DFT results

| crystal | space group | case | method | remark | ΔEf [eV per atom] |
|---|---|---|---|---|---|
| Ga6Ge5La3Si | R3, rhombohedral | - | PBEsol | - | -0.45 |
| SeTeV6 | Pm-3, cubic | - | WC | - | -0.16 |
| CdCu4Ge2S4Te4Zn | P1, triclinic | - | r2SCAN | - | -0.36 |
| AgBa2Sr | R3m, rhombohedral | - | r²SCAN+D3(BJ)-ATM | - | -0.04 |
| MoPt5 | P-62m, hexagonal | - | BEEF-vdW | doubtful: it includes the strain energy of another functional's geometry | -0.14 |
| AlCu4 | I4/m, tetragonal | - | N12 | doubtful: it includes the strain energy of another functional's geometry | -0.14 |
| Au3AgCu2 | P4/mmm | - | r2SCAN | - | -0.06 |
| Sb2CrS6 | C2/m | - | BEEF-vdW | doubtful: it includes the strain energy of another functional's geometry | -0.34 |
| AlPd2Y2 | P4/mbm, tetragonal | - | SevenNet-0 (machine-learned potential) | - | -0.84 |
| Ba3Sr3Mg2 | Immm | - | HSE06 | doubtful: it includes the strain energy of another functional's geometry | -0.03 |
| HfPt2Se8Ti | P2/m, monoclinic | - | r²SCAN+rVV10 | doubtful: it includes the strain energy of another functional's geometry | -0.85 |
| In2Zn4Zr3 | C2/m, monoclinic | - | PET-OMat-S (machine-learned potential) | - | -0.29 |
| Ga6LaNi2Pt2 | Amm2, orthorhombic | - | SevenNet-0 (machine-learned potential) | - | -0.66 |
| Fe4NiPt3 | C2/m, monoclinic | - | PBEsol | - | -0.16 |
| SnP2O6F2 | P-3 | sheet, 1 layer | LDA | doubtful: it includes the strain energy of another functional's geometry | -2.48 |
| Co8Fe4Ge3Si | Pm-3m, cubic | - | OFR2 | doubtful: it includes the strain energy of another functional's geometry | -0.23 |
| NbW | Fd-3m, cubic | - | HSE06 | doubtful: it includes the strain energy of another functional's geometry | -0.06 |
| PtSi2 | Pnnm, orthorhombic | - | r2SCAN | - | -0.42 |
| Cu2FeSc8 | C2/m, monoclinic | - | PBEsol | - | -0.16 |
| BiO7SbTe2 | C2, monoclinic | - | MACE-MPA-0+D3(BJ) (machine-learned potential) | - | -1.36 |
| TaW4 | I4/m, tetragonal | - | r2SCAN | - | -0.08 |
| Co6NiAgCu4 | Cm | - | r²SCAN+rVV10 | doubtful: it includes the strain energy of another functional's geometry | 0.18 |
| MoSi4W3Zr4 | C2/m, monoclinic | - | PET-MAD-S 1.6 (machine-learned potential) | - | -0.63 |
| Rh3Ta | R-3m, rhombohedral | - | r²SCAN-L | doubtful: it includes the strain energy of another functional's geometry | -0.56 |